First-principles data

formula, symmetry, case, theory, remark, ΔE_sub [eV]
CGaTi₂ MAX phase, -, "tantalum replacing titanium (Ta_Ti), 1 in 16", r2SCAN, -, 0.2
Ba2MgAu3Ge4, P-4m2, "Ga substituting for Ge (site 1 of 3), 1 in 16", PBEsol, -, -0.2
NiPt₂Zn, No. 123, "copper replacing nickel (Cu_Ni), 1 in 8", PBEsol, "doubtful: the cells may be in different spin or electronic states, so their differences needn't come from the stated change", -0.2
Ag2Cu, P4/nmm, "Pb substituting for Ag (13-fold site), 1 in 16", PET-OMAD-S (machine-learned potential), -, 0.7
Sn₃Y₅, No. 193, "lanthanum replacing yttrium (La_Y) (15-fold site), 1 in 20", r2SCAN, -, 0.2
Hf3S3Se2Te, P3m1, "As substituting for Te, 1 in 4", TM, doubtful: it includes the strain energy of another functional's geometry, 0.9
Ca₅Pt₂, No. 2, "scandium replacing calcium (Sc_Ca) (10-fold site), 1 in 20", MACE-MPA-0 (machine-learned potential), -, 0.3
Ag₂CuS₄Si, No. 82, "indium replacing silicon (In_Si), 1 in 4", PBEsol, -, 1.3
ScTe₂Tl, No. 166, "antimony replacing tellurium (Sb_Te), 1 in 14", r2SCAN+SOC, doubtful: it includes the strain energy of another functional's geometry, 1.4
HgMg₂Te₄Zn, No. 6, "bismuth replacing tellurium (Bi_Te) (next to 1 Hg, 1 Mg and 2 Zn), 1 in 16", LAK, doubtful: it includes the strain energy of another functional's geometry, 2.0
VZn₇, No. 225, "mercury replacing zinc (Hg_Zn) (next to 12 Zn), 1 in 28", PET-OMat-S (machine-learned potential), -, 0.8
ordered WSe₁.₅Te₀.₅, No. 25, "bismuth replacing tellurium (Bi_Te), 1 in 4", LDA, doubtful: it includes the strain energy of another functional's geometry, 1.6
Mg3PtAl3Ge2, P-62m, "Sb substituting for Ge, 1 in 6", PBEsol, -, 0.2
Mo₃Se₆Te₂W, No. 187, "antimony replacing tellurium (Sb_Te), 1 in 6", PET-OMat-S+D3(BJ) (machine-learned potential), -, 0.8
CaP₂Pd₄, No. 136, "scandium replacing calcium (Sc_Ca), 1 in 4", N12, -, -0.2
Zr2NiCu3Si4, P-4m2, "Ag substituting for Cu (site 1 of 3), 1 in 12", PBEsol, -, 1.2
In3GaSb4, C2, "Te substituting for Sb (site 1 of 2), 1 in 12", r2SCAN+SOC, doubtful: it includes the strain energy of another functional's geometry, -0.4
Mo₁₅Ta, No. 221, "niobium replacing molybdenum (Nb_Mo) (site 2 of 4), 1 in 30", r2SCAN+SOC, doubtful: it includes the strain energy of another functional's geometry, -0.4
Pb2Cd2S3Se, R-3m, "Te substituting for Se, 1 in 4", r2SCAN, -, 0.7
Al₂CNb₃, No. 213, "cobalt replacing niobium (Co_Nb), 1 in 12", AM05, doubtful: it includes the strain energy of another functional's geometry, 1.6
Au₃Pd₈, No. 12, "platinum replacing gold (Pt_Au) (next to 12 Pd), 1 in 9", r2SCAN+rVV10+SOC, doubtful: it includes the strain energy of another functional's geometry, 0.2
Ca₂InRh₄Sb₃, No. 21, "bismuth replacing antimony (Bi_Sb) (4-fold site), 1 in 9", r2SCAN+SOC, doubtful: it includes the strain energy of another functional's geometry, 1.0
D022 VAl3, I4/mmm, "Sr substituting for V, 1 in 9", PBEsol, -, 3.4
MnB2GeO6, R-3, "Sn substituting for B, 1 in 8", r2SCAN+rVV10, -, 6.9
AgCuNiSn, No. 40, "palladium replacing copper (Pd_Cu), 1 in 8", PBEsol, -, -0.8
Cu3GaAl2Se6, C2, "P substituting for Se (site 4 of 6), 1 in 12", r2SCAN+D3(BJ)-ATM, -, 1.1
Fe₂P₄Sr, No. 139, "selenium replacing phosphorus (Se_P), 1 in 16", r2SCAN, -, 0.9
In₂S₃, No. 141, "selenium replacing sulfur (Se_S) (site 1 of 3), 1 in 24", r2SCAN+rVV10, -, 0.4
CoHf₆P₂, No. 157, "tantalum replacing hafnium (Ta_Hf) (14-fold site), 1 in 18", PBEsol, -, 0.2
ordered Hf₀.₈Ti₀.₂C, No. 87, "tantalum replacing titanium (Ta_Ti), 1 in 4", r2SCAN+SOC, doubtful: it includes the strain energy of another functional's geometry, -0.1
CdZn5SeTe5, P3m1, "P substituting for Se, 1 in 4", LDA, doubtful: it includes the strain energy of another functional's geometry, 1.7
BaMoO₃, No. 194, "antimony replacing molybdenum (Sb_Mo), 1 in 8", BEEF-vdW, doubtful: it includes the strain energy of another functional's geometry, 3.3